Simulation summary

Formula, Space group, Case, Method, Remark, Result, measured
AuCuMn2As2, "P-4m2, tetragonal", -, PBE, -, formation enthalpy 0.0 eV/atom, -
HfSn2SiO8, "Cmmm, orthorhombic", -, revTPSS, -, formation enthalpy -2.3 eV/atom, -
ordered In0.25Ga0.75N, "P3m1, trigonal", -, TPSS, -, volume per atom 13 Å3/atom, -
TiRuO3, "R3c, rhombohedral", "(0001) biaxial strain, ε = -1%", r2SCAN, -, strain energy 1.224 meV/atom; avg. in-plane stress (+ = tension) -1.758 GPa, -
TiSeTe, -, nanosheet, HSE06, -, calculated E_g 0.9 eV, -
ordered Al1.5Ga0.5S3, "R3, rhombohedral", -, PBEsol, -, volume per atom 17 Å3/atom, -
HfTa2Nb2C5, R3m, -, rVV10, -, density of states N(E) averaged over approximately E_F ± 0.2 eV 0.291 states/eV per atom, -
Zn2PCl, P3m1, +3% biaxial strain in the (0001) plane, PBE+D3, -, volume per atom 23 Å3/atom, -
Zr2Ge2SeS, P4mm, -, LDA, -, formation enthalpy -1.2 eV/atom, -
LaTaCoAu, "Amm2, orthorhombic", -, LDA, -, density of states N(E) averaged over approximately E_F ± 0.2 eV 0.868 states/eV per atom; mean magnitude of the group velocity on the Fermi surface 3.004 10⁵ m/s, -
NiCo2O4, Fd-3m, -, PBEsol, -, formation enthalpy -1.1 eV/atom, -
Na3PS4, "I-43m, cubic", -, MACE-MPA-0+D3(BJ) (machine-learned potential), -, bulk modulus B_0 31 GPa, -
ordered PbS0.25Se0.5Te0.25, "Pmm2, orthorhombic", external pressure of 3 GPa, PET-OMat-S (machine-learned potential), -, volume per atom 29 Å3/atom, -
SrCaPt3O8, "R3m, rhombohedral", -, MACE-MPA-0 (machine-learned potential), without LO-TO splitting, highest optical phonon frequency at Γ 560 cm-1, -
Na3AlP2, "C2/c, monoclinic", -, r2SCAN, -, "a-axis lattice constant 9.018 Å; cell parameter along the b axis 13.16 Å; lattice parameter c 5.989 Å; crystal density 1.973 g/cc; ⟨d_NN⟩ 2.630 Å; ∠(a, c) of the conventional cell 131.6 °", "Na3AlP2 (orthorhombic, Ibam): density = 1.94 g/cm³ (X-ray density)"
rock-salt ZrC, Fm-3m, -, PBE, without LO-TO splitting, highest optical phonon frequency at Γ 419 cm-1, "zone-centre TO phonon = 13 THz (zone-centre optical mode, TO and LO not distinguished)"